Calculated properties

At the LAK ΔSCF on r2SCAN geometries level, a Ga atom (neighbours O at 1.82, 1.83 and 1.86 Å; H at 1.62 Å; nearest metal Ga at 3.06 Å; 1.62 Å from the defect) at an O vacancy holding two H (charge +2; as one H on metal and a hydroxyl; the missing O was bonded to 2 In and 1 Ga; nearest metals Ga at 1.8 Å, In at 2.3 Å, In at 2.4 Å, Ga at 3.2 Å and In at 3.4 Å) in amorphous InGaZnO4 of low density (5.24 g/cm³) (remark: not checked against measurements; a learned potential made the glass; without the cell's charged background, about 0.2 eV higher per unit of positive charge) shows a Ga 2p core-level shift (CLS) from the mean Ga binding energy in the pristine film of 0.46 eV.